| Compound | Space group | System | Method | Remark | net magnetization [μB per atom] | observed |
|---|---|---|---|---|---|---|
| HfZrTiMnAl3 | P3m1, trigonal | - | SCAN | doubtful | 0.30 | - |
| RbFeF6 | R-3m, rhombohedral | - | RS-DDH | - | 0.38 | - |
| V3Al | Pm-3n | - | r²SCAN | - | 0.43 | - |
| Sr2CoO3 | Immm, orthorhombic | lattice parameters set to Ca2CoO3 values | BEEF-vdW | - | 0.17 | - |
| CuHfO3 | R3c, rhombohedral | - | rev-vdW-DF2 | - | 0.20 | - |
| ZrCoNiSi2 | I-4m2, tetragonal | -2% [001] uniaxial strain | LAK | - | 0.29 | - |
| KSc2FeO6 | R-3, rhombohedral | lattice parameters set to KLa2FeO6 values | PBEsol | - | 0.30 | - |
| SmBi2O4Cl | P4/mmm, tetragonal | - | r²SCAN | doubtful: the cell isn't fully relaxed | 0.62 | - |
| Ni7Ge | Fm-3m, cubic | +2.4% isotropic strain within the (001) plane | r²SCAN | - | 0.47 | - |
| antiperovskite Mn3InN | Pm-3m | - | LDA (VWN) | - | 1.66 | saturation moment per atom = 0.618 μB (perovskite, ferromagnetic, per Mn atom) |
| NaTbO2 | I41/amd | +1% biaxial strain in the (001) plane | HISS | - | 1.50 | - |
| L12 Mn3Ge | Pm-3m | +2% biaxial strain in the (001) plane | LDA | - | 1.19 | unstrained Mn3Ge (D0_22, I4/mmm): saturation moment per atom = 0.23 μB (298 K, composition Mn3.4Ge) |